DFT results

[optB86b-vdW] MgSc₂CSn (P4/mmm): cell volume per atom = 18 Å^3/atom
[r2SCAN+rVV10] YCo (Cmcm), at the lattice parameters of YGe: magnetic moment per atom = 0.4 μB/atom; vs experiment: YCo (amorphous): saturation moment per atom = 0.3 μB (film, 4.2 K)
[PBEsol] FrKBrCl (P2/m): electron effective mass m* = 0.36 mₑ
[PBEsol] InGaPSb (R3m) (remark: without LO-TO splitting): highest phonon wavenumber at q = 0 (without LO–TO splitting) = 337 cm⁻¹
[optB88-vdW] NbIr₃Si₄ (R3): density of states within about 0.2 eV of the Fermi energy = 0.425 states/eV per atom
[HSE06] zincblende cadmium(II) selenide (F-43m), +3% [110] uniaxial strain, lateral dimensions fixed: theoretical energy gap = 1.4 eV; vs experiment: unstrained CdSe (sphalerite, F-43m): band gap = 1.7 eV (300 K, direct)
[r²SCAN] NiPt₂Ag₃Bi₆ (R-3): mass density = 11.72 g/cm3, mean nearest-neighbor separation = 2.781 angstrom, a-axis length = 7.628 angstrom, cell parameter along the c axis = 17.09 angstrom, mean separation ⟨d⟩ between platinum and its 8 closest neighbors = 2.848 angstrom, mean separation ⟨d⟩ between nickel and its 8 closest neighbors = 2.764 angstrom
[HSE06] CaSn₂Sb (P4/mmm), -4.5% (001) biaxial strain: lowest q = 0 optical phonon frequency ν_opt (minus sign if imaginary) = 42.63 cm⁻¹